First-principles data

[GGA-PBEsol] Fe3CoPdNi in Amm2, (010) surface, 3.7 Å film: computed energy band gap = 0.00 eV